DFT results

At the Boltzmann transport at a constant relaxation time (r2SCAN's bands fitted to HSE06's, with spin-orbit coupling) level, Na2ZnSn3 (Cm) (temperature: 300, bands: hse06, doping: 20) shows a S (n-type, 10²⁰ cm⁻³, 300 K, constant τ) of -2 uV/K, an electron m*_cond at n = 10²⁰ cm⁻³ and 300 K of 0.32 m₀, a complexity factor Nv*K* at an electron doping level of 10²⁰ cm⁻³ and T = 300 K of 2.5, a Seebeck coefficient at 300 K and a hole concentration of 10²⁰ cm⁻³ in the constant relaxation time approximation of -2 uV/K, a transport effective mass of holes for p = 10²⁰ cm⁻³ at 300 K of 0.43 m₀ and a p-type Nv*K* at 300 K and a carrier density of 10²⁰ cm⁻³ of 2.0.